First-principles data

crystal	symmetry	functional	remark	ΔE_mix vs. I41/amd WO2 and I41/amd SiO2 [meV atom⁻¹]
WSi3O8	C222	rev-vdW-DF2	doubtful: it includes the strain energy of another functional's geometry	229.9